Calculated properties

* Ba2Sr2InGa3Al4 (I4mm): GGA-PBEsol density of states within about 0.4 eV of the Fermi level 0.367 states/eV per atom, shear modulus (Hill average) 25.49 GPa, Young's modulus (Hill average) 61.64 GPa, highest zone-centre vibration of the computed cell 261.7 cm⁻¹, energy of mixing from BaSrGa2Al2 and BaSrIn2Al2 in the P4mm structure 4.890 meV/atom, Poisson's ratio (Hill average) 0.209
* anti-CdI2-type dititanium oxide: AM05 density of states within about 0.4 eV of the Fermi level 0.433 states/eV per atom
* Ta₅V (P4/mmm, tetragonal): MS2 density of states within about 0.4 eV of the Fermi level 1.406 states/eV per atom
* RhPdO₂ delafossite: HSE density of states within about 0.4 eV of the Fermi level 0.098 states/eV per atom
* TiMo₂Zr₆N₃ (C2/m, monoclinic): r²SCAN density of states within about 0.4 eV of the Fermi level 0.663 states/eV per atom, highest zone-centre vibration of the computed cell 725.9 cm⁻¹, energy of mixing from MoZr2N and TiZr2N in the Immm structure -19.18 meV/atom
* Co₂RhNi₃Mg₆ (Immm, orthorhombic): GGA-PBEsol density of states within about 0.4 eV of the Fermi level 0.915 states/eV per atom, shear modulus (Hill average) 57.12 GPa, Young's modulus (Hill average) 145.3 GPa, Poisson's ratio (Hill average) 0.272, longitudinal speed of sound in a polycrystal 5.753 km/s, transverse speed of sound in a polycrystal 3.222 km/s
* Au₈Mn₃Cu (C2/m, monoclinic): GGA-PBEsol density of states within about 0.4 eV of the Fermi level 0.412 states/eV per atom, spin polarisation near the Fermi level -24.41 %, highest zone-centre vibration of the computed cell 217.2 cm⁻¹, largest spin moment on one atom 3.884 μB
* W3Rh5 (Amm2): GGA-PBEsol density of states within about 0.4 eV of the Fermi level 0.750 states/eV per atom, shear modulus (Hill average) 164.3 GPa, Young's modulus (Hill average) 420.4 GPa, highest zone-centre vibration of the computed cell 248.2 cm⁻¹, Poisson's ratio (Hill average) 0.280, longitudinal speed of sound in a polycrystal 5.864 km/s